DFT results

In2AlAsSb2 in P3m1, neutral aluminum antisite on the antimony site (site 3 of 4), 36-atom cell | DFT (r2SCAN) | average outward displacement of the defect's nearest neighbors -0.122 Å | maximum change in position of a host atom 0.245 Å
kagome iron germanide, rhodium on the germanium site (site 2 of 2), 1 in 18 | DFT (r2SCAN) (remark: doubtful: it includes the strain energy of another functional's geometry) | substitution energy 0.24 eV
Ti2TaZn(1 1 0) slab in P4/mmm, 9.1 Å film | PBEsol+DMFT | calculated energy gap 0.00 eV
SrCuAs in P-6m2, (11-20) surface, 8.3 Å film | vdW-DF2 | calculated energy gap 0.19 eV
tetragonal hafnium oxide(1 0 1) slab, 5.8 Å film | r2SCAN+D3(BJ)-ATM | surface energy per unit area 1.41 J/m^2
Cs2K2CdP2 in R-3m | DFT (LDA) | effective mass of electrons 0.30 m_e
ZrHgS2(11-20) slab in R-3m, 7.2 Å film | BLYP (remark: doubtful: it includes the strain energy of another functional's geometry) | surface energy per unit area 0.43 J/m^2
c-silicon(3 1 1) slab, 6.6 Å film, hydrogen-capped | GW (G₀W₀@r2SCAN) | calculated energy gap 3.25 eV; vs experimental value: Si (Fd-3m): band gap = 1.14 eV (undoped)
YNi2Ga(11-20) slab in P63/mmc, 10.2 Å film | DFT (LDA) (remark: doubtful: it includes the strain energy of another functional's geometry) | surface energy per unit area 1.86 J/m^2
CaAg2In, (10-10)-oriented film, about 8 Å thick (on the ordered crystal's own axes), with Zn for the outermost Ag | DFT (r2SCAN) (remark: doubtful) | D(E) averaged from about 0.2 eV below to about 0.2 eV above EF 0.398 states/eV per atom
Mg2ZnS2Se in Cmc21 | DFT (LDA) | effective mass of electrons 0.20 m_e
Co2Sn3 in P63/mmc | PBEsol+DMFT | maximum dynamically screened moment of a d shell in the paramagnetic state 0.196 Bohr magnetons | largest instantaneous d-electron local moment 1.376 Bohr magnetons | m*/m_band 1.433
Ti5WRu4(1 0 1) slab in P4/mmm, 9.0 Å film | hybrid DFT (HSE06) | D(E) averaged from about 0.2 eV below to about 0.2 eV above EF 0.362 states/eV per atom
Ga5P3Se3 in Pm, Te substituting for Se (2-fold site), 1 in 9 | DFT (r2SCAN) | unit cell dimension a 3.865 Å | lattice parameter b 11.68 Å | length of lattice vector c 5.524 Å | mean dopant-site bond length (CN = 2) 2.524 Å | relative change in volume per atom 1.299 %
InGaS2(0 1 0) slab in P21/m, 5.5 Å film | hybrid DFT (HSE06) | ionization energy 5.49 eV
Ti4W(0 0 1) slab in P21/m, 13.8 Å film | r2SCAN+SOC (remark: doubtful: it includes the strain energy of another functional's geometry) | surface energy per unit area 2.06 J/m^2